DFT results

SCAN run on TaNbTiN3 (Amm2) finished: density of states within about 0.2 eV of the Fermi energy = 0.485 states/eV per atom
DFT-PBEsol run on HfZrTiN3 (P3m1), [0001] axis strained uniaxially by +1% finished: density of states within about 0.2 eV of the Fermi energy = 0.341 states/eV per atom, strain energy Es = 1.066 meV per atom, stress along the uniaxial loading direction (positive for tension) = 3.269 GPa
revPBE run on La2AuGe3Si3 (Amm2) finished: density of states within about 0.2 eV of the Fermi energy = 0.320 states/eV per atom
optB88-vdW run on CaPd2P2 (I4/mmm) finished: density of states within about 0.2 eV of the Fermi energy = 0.377 states/eV per atom